Simulation summary

compound & space group & system & method & remark & lattice thermal conductivity along the most conductive direction at 300 K (BTE, r2SCAN+U) [W/m·K] & κ$_l$,avg (300 K, isotopically pure, BTE, r²SCAN+U) [W/m·K] & a-axis lattice thermal conductivity κ$_{lat}$ at 300 K (r2SCAN+U, phonon BTE) [W/m·K] & b-axis κ$_L$ at 300 K from the phonon BTE with r2SCAN+U [W/m·K] & lattice thermal conductivity along the c axis at 300 K (BTE, r2SCAN+U) [W/m·K] \\
\hline
orthorhombic LaMoO$_3$ & #62 & temperature: 300 & r²SCAN+U & without scattering by spins & 5.41 & 5.26 & 5.25 & 4.98 & 5.41 \\